First-principles data

At the r²SCAN level, AlSiSe3 (space group P-31m) shows a r2SCAN-calculated ε_inf of 6.91.